Calculations on RbTaAs2 [R-3m] with r2SCAN yield a shear elastic modulus of 31 GPa and a Young modulus of 79 GPa.